Computed values

I4mm BaSrTi2O6(110) [perovskite (100)] on P4/nmm ThOS(001) by r2SCAN+rVV10 with HSE06 band edges => valence band lineup (film measured from the substrate) 0.192 eV, conduction band lineup (film measured from the substrate) 1.65 eV
cubic lanthanum antimonide (100)/rhombohedral barium hexafluorostannate (10-10) interface by r2SCAN+rVV10 (remark: this method failed a lab check: work of separation) => work of separation (WoS) 0.625 J/m2